DFT results

formula, symmetry, theory, K0 [GPa], experiment
K1 La1 O6 V2, "P4/mmm, tetragonal", MACE-MPA-0 (machine-learned potential), 172, -
ferroelectric LiNbO3, "R3c, rhombohedral", WC, 115, "bulk modulus = 117.38 GPa (trigonal, single crystal, 298 K, Hill average of single-crystal constants, adiabatic, ultrasonic pulse)"
ordered Zr0.5Ti0.5Ge, "P4/mmm, tetragonal", LDA, 125, -
Al2 As3 In4 P3, "P3m1, trigonal", SevenNet-l3i5 (machine-learned potential), 59, -
beta-Co, -, PBEsol, 248, bulk modulus = 187 GPa (fcc)
Al3 As1 P1 Sb1, "Cm, monoclinic", PET-OMat-S+D3(BJ) (machine-learned potential), 70, -
P1 W1, "P-6m2, hexagonal", PBEsol, 259, -
C1 S1 Sc2, "P3m1, trigonal", PBEsol, 83, -
tetragonal WO3, "P4/nmm, tetragonal", PET-MAD-S 1.6 (machine-learned potential), 147, WO3 (P21/c): bulk modulus = 27 GPa
Li2 Zn1, "P6/mmm, hexagonal", PET-OMat-S (machine-learned potential), 28, -
Ni2 Pt1 Si6, "P-3m1, trigonal", SevenNet-0 (machine-learned potential), 157, -
As1 Li2 O6 Ta1, "R-3, rhombohedral", PET-OMat-S (machine-learned potential), 161, -